Computed values

[PBEsol ΔSCF on r²SCAN+rVV10 geometries] clean C54-TiSi2(001), Cl atom (bonded to Ta, and to Ti of the surface; one of 4 alike) of intact adsorbed TaCl5, at a coverage of 0.64/nm² (remark: its lab check passed, but had no case like this; the thin slab distorts; the surface is metastable, as it has a lower form; at best metastable, as a reacted form is lower): binding energy of the Cl 2p3/2 photoemission line (zero at the Fermi level, calibrated using one measured line) = 198.70 eV
[RPBE ΔSCF on r²SCAN+rVV10 geometries] (2×2) phase of fcc-site O on Ir(111) at 1/4 ML coverage, Cl atom (in Cl2Si; bonded to Si) of reacted SiHCl3 (split into Cl2Si (on Ir and O), H (on O) and Cl (on Ir)), at a coverage of 0.98/nm² (remark: its lab check passed, but had no case like this; other products may be lower): binding energy of the Cl 2p3/2 photoemission line (zero at the Fermi level, calibrated using one measured line) = 198.97 eV
[RPBE ΔSCF on r²SCAN+rVV10 geometries] bare NiSi(010), in the setting Pnma, whose b is the shortest axis, Cl atom (bonded to Ta; Cl-Ta 2.27 Å) of intact adsorbed TaCl5, coverage 0.89 per nm² (remark: its lab check passed, but had no case like this; the thin slab distorts; the surface is metastable, as it has a lower form; at best metastable, as a reacted form is lower): binding energy of the Cl 2p3/2 photoemission line (zero at the Fermi level, calibrated using one measured line) = 198.94 eV
[PBEsol ΔSCF on r²SCAN+rVV10 geometries] Ru(0001), with a quarter layer of O in hcp hollows (2×2), Cl atom (bonded to Ru of the surface) of reacted SOCl2 (split into OS (on Ru) and 2 × Cl (on Ru)), coverage 0.99 per nm² (remark: other products may be lower): binding energy of the Cl 2p3/2 photoemission line (zero at the Fermi level, calibrated using one measured line) = 197.15 eV
[RPBE ΔSCF on r²SCAN+rVV10 geometries] clean (110) surface of RuAl, Cl atom (bonded to B) of intact adsorbed BCl3, at a coverage of 1.00/nm² (remark: its lab check passed, but had no case like this; at best metastable, as a reacted form is lower; a charge-transfer final state, so the main line may lie higher): binding energy of the Cl 2p3/2 photoemission line (zero at the Fermi level, calibrated using one measured line) = 200.65 eV
[HSE06 ΔSCF on r²SCAN+rVV10 geometries] amorphous HfO2 with 6.7 OH per nm², Cl atom (bonded to Al, and to Hf of the surface) of intact adsorbed AlCl3, coverage 0.84 per nm² (remark: its lab check passed, but had no case like this; one small patch, and a learned potential made the glass; a bond of the surface opens): Cl 2p3/2 BE (vs. E_vac of the adsorbate-free surface, one-point calibration to experiment) = 203.77 eV
[HSE06 ΔSCF on r²SCAN+rVV10 geometries] bare α-Al2O3(0001), Cl atom (in BCl2; bonded to B, and to Al of the surface; one of 2 alike) of reacted BCl3 (split into BCl2 (on Al and O) and Cl (on Al)), coverage 0.73 per nm² (remark: its lab check passed, but had no case like this; other products may be lower): Cl 2p3/2 BE (vs. E_vac of the adsorbate-free surface, one-point calibration to experiment) = 204.89 eV
[r²SCAN ΔSCF on r²SCAN+rVV10 geometries] amorphous Si3N4 with 4.3 NH2 and 4.3 NH per nm², Cl atom (bonded to Cl; accepting an H bond from N) of intact adsorbed Cl2, coverage 0.86 per nm² (remark: its lab check passed, but had no case like this; one small patch, and a learned potential made the glass; the surface is metastable, as it has a lower form; less sure, as electrons probably drifted into a level that the hole pulls down): Cl 2p3/2 BE (vs. E_vac of the adsorbate-free surface, one-point calibration to experiment) = 202.07 eV